Calculated properties

* NiCu [P3m1]: DFT (PBEsol) magnetic moment 0.2 μ_B/atom
* Rb2CuVCl6 [P-3m1]: PBEsol+SOC magnetic moment 0.2 μ_B/atom